the YbHg2 (10-10) surface (P6/mmm) was studied in r²SCAN, where its work function equals 3.92 eV.